LaZn (Pm-3m)
functional: DFT (PBE)
electronic DOS in a window of about ±0.2 eV centered on the Fermi energy: 1.071 states/eV per atom
mean magnitude of the group velocity on the Fermi surface: 4.008 10⁵ m/s
G_H: 25.40 GPa
Hill Young's modulus E_H: 64.58 GPa
c11: 68.87 GPa
c12: 36.18 GPa

PtRu3 (P-6m2)
functional: DFT (PBEsol)
electronic DOS in a window of about ±0.2 eV centered on the Fermi energy: 0.832 states/eV per atom
mean magnitude of the group velocity on the Fermi surface: 5.002 10⁵ m/s
Drude plasma energy ħω_p averaged over directions: 6.878 eV
Drude ħω_p (ab-plane component): 7.632 eV
Drude plasma frequency for light polarized along c: 5.041 eV
(ρλ)_avg over directions: 6.232 10⁻¹⁶ Ω m²

CdCuP (P6_3/mmc)
functional: DFT (PBEsol)
electronic DOS in a window of about ±0.2 eV centered on the Fermi energy: 0.279 states/eV per atom
Drude plasma energy ħω_p averaged over directions: 4.814 eV
Drude ħω_p (ab-plane component): 4.861 eV
Drude plasma frequency for light polarized along c: 4.720 eV
(ρλ)_avg over directions: 15.96 10⁻¹⁶ Ω m²
basal-plane ρλ: 15.40 10⁻¹⁶ Ω m²

kotulskite (PdTe) (P63/mmc)
functional: DFT (PBEsol)
electronic DOS in a window of about ±0.2 eV centered on the Fermi energy: 0.499 states/eV per atom
mean magnitude of the group velocity on the Fermi surface: 5.885 10⁵ m/s
G_H: 23.76 GPa
Hill Young's modulus E_H: 66.75 GPa
c11: 152.5 GPa
c12: 114.9 GPa

B19 IrMo
functional: DFT (PBE)
remark: doubtful: the average over energy may be far from the value at the Fermi level itself, and can even change the other way
electronic DOS in a window of about ±0.2 eV centered on the Fermi energy: 0.701 states/eV per atom

WAs2 (C2/m)
functional: DFT-LDA
electronic DOS in a window of about ±0.2 eV centered on the Fermi energy: 0.381 states/eV per atom

D022 Al3V, -1.6% strain applied along the [110] axis
functional: DFT (PBE)
remark: doubtful
electronic DOS in a window of about ±0.2 eV centered on the Fermi energy: 0.194 states/eV per atom

NbN (P-62m)
functional: vdW-DF-cx
electronic DOS in a window of about ±0.2 eV centered on the Fermi energy: 0.143 states/eV per atom